DFT results

crystal & symmetry & case & functional & result \\
\hline
rhombohedral Sb$_{2}$Te$_{3}$ & - & - & r²SCAN's bands fitted to HSE06's (with spin-orbit coupling) & E$_{g}$ used (HSE06+SOC) 0.07 eV \\
Li$_{2}$K$_{5}$Te$_{2}$ & P4/nmm & compare: mixture & RPBE & volume calculated with the RPBE functional 48.06 Å³ per atom; formation energy computed using the RPBE functional -0.696 eV per atom \\